crystal; space group; system; functional; remark; result; experimental value
HfSb₃; Cmcm, orthorhombic; -; r2SCAN meta-GGA; -; Debye temperature (elastic) 260.6 K; -
PbSn₂S₂Se; Cmc2₁, orthorhombic; -; DFT (PBEsol); -; V/N 26 A^3/atom; -
SnGe8Si3; Pmm2; neutral Si vacancy (site 2 of 3), 24-atom cell; HSE06 hybrid DFT; -; calculated gap between the highest occupied and lowest unoccupied levels 0.000 eV; -
Ta₂V₃Mo; R3̄m, rhombohedral; niobium incorporated on the vanadium sublattice, 1 in 12; DFT-LDA; doubtful: the average over energy may be far from the value at the Fermi level itself, and can even change the other way; electronic density of states near the Fermi level (within about 0.4 eV) 0.758 states/eV per atom; -
In₇GaTe₃Se₅; P3m1, trigonal; neutral selenium-site vacancy (site 2 of 5), 48-atom cell; r2SCAN+D3(BJ); -; "avg. 1NN radial relaxation around the defect (+ outward, − inward) -0.386 Å; largest atomic shift in the host crystal 0.386 Å"; -
TiNi₂Si₆; P3̄m1, trigonal; neutral nickel-site vacancy, 36-atom cell; HSE06 hybrid DFT; -; electronic density of states near the Fermi level (within about 0.4 eV) 0.286 states/eV per atom; -
YZr₂Cu₉; R3̄m, rhombohedral; neutral zirconium-on-copper antisite defect (site 1 of 3), 36-atom cell, from the pure elements; r2SCAN meta-GGA; -; defect formation enthalpy ΔH_f 1.0 eV; -
In₂BiTe(001); Cmcm, orthorhombic; 12.3 Å film; HSE06 hybrid DFT; -; electron affinity 4.0 eV; -
trilead tetraoxide; Pbam, orthorhombic; -; HSE06 hybrid DFT; -; calculated VBM–CBM gap 2.0 eV; Pb3O4 (red lead, P42/mbc): band gap 2.14 eV
cubic antiperovskite Ca₃GeO; Pm3̄m, cubic; silicon incorporated on the oxygen sublattice, 1 in 8; PBEsol+D3; doubtful: the moment doesn't fit the electron count, so bands are partly filled on this k-mesh; "net μ_spin per cell 0.994 Bohr magnetons; largest local magnetic moment (spin contribution) 0.316 Bohr magnetons"; -
FeCo₂Ni₂; Cm, monoclinic; -; DFT (PBEsol); -; "electronic density of states near the Fermi level (within about 0.4 eV) 1.240 states/eV per atom; spin polarization around the Fermi energy -49.76 %; largest local magnetic moment (spin contribution) 2.302 Bohr magnetons"; -
EuH₂C₂O₆; Amm2, orthorhombic; silicon incorporated on the carbon sublattice (site 1 of 3), 1 in 8; r2SCAN meta-GGA; -; "net μ_spin per cell 24 Bohr magnetons; largest local magnetic moment (spin contribution) 5.908 Bohr magnetons"; -